DFT results

a single Pt adatom at a B step (with a triangular microfacet) of Mg(0001)
functional: DFT-PBEsol
remark: the same calculation in r2SCAN+rVV10 missed its lab check on metal adatoms; the adatom is metastable, as it's lower once it enters or rearranges the surface
adsorption energy at the base of the step, with respect to an isolated atom (negative means binding): -7.170 eV

HfCl4(g) + 3 SiH3CH3(g) → HfSi(s) + 2 SiCl2(g) + 3 H2(g) + 3 CH4(g)
functional: r2SCAN+rVV10//rev-vdW-DF2
remark: this method missed its lab check, putting depositions too far uphill
ΔEel for the reaction: 3.30 eV
ΔG at 200 °C with each gas at 1 bar: 1.08 eV
ΔG at 300 °C with each gas at 1 bar: 0.63 eV
ΔG at 400 °C with each gas at 1 bar: 0.18 eV

initially bare NiSi(010), in the setting Pnma, whose b is the shortest axis, after adsorbing 21.3 O per nm², removal of one surface atom as SiO(g), 1.13 nm² cell
functional: rev-vdW-DF2//r2SCAN+rVV10
remark: not checked against measurements; a rebuilt layer, which a real surface needn't reach; an upper bound; the starting surface has a lower form
E_removal (easiest site found, any ligands from the surface): 6.74 eV

corundum (aluminum oxide), magnesium-magnesium pair (Mg_Al–Mg_Al), charge +1, spin 3/2, about C1 symmetry, nucleus: Al with 6 O at 1.83 to 2.01 Å, 1.83 Å from the atom with the most spin, mean of 2 alike
functional: DD-PBE0 on HSE06 geometries
remark: the ground state is unsure; the isotropic part lacks core polarization
isotropic hyperfine parameter a for ²⁷Al: -8.53 MHz
²⁷Al dipolar hyperfine coupling b (A∥ = a_iso + 2b): 0.41 MHz